Sc3RhIn3Sn2 (P-62m) by PBEsol => density of states within about 0.2 eV of the Fermi energy 0.366 states/eV per atom, Hill-averaged shear modulus G_H 44.31 GPa, Young's modulus (Voigt–Reuss–Hill average) 113.2 GPa, elastic stiffness constant C11 139.7 GPa, elastic stiffness constant C12 61.35 GPa, elastic stiffness constant C13 59.03 GPa